Crystal	Space group	Theory	Formation energy referenced to the P2/m phases of Na₂YScSe₄ and Na₂YInSe₄ [meV per atom]
Na₄Y₂ScInSe₈	C2/m	HSE06	4.021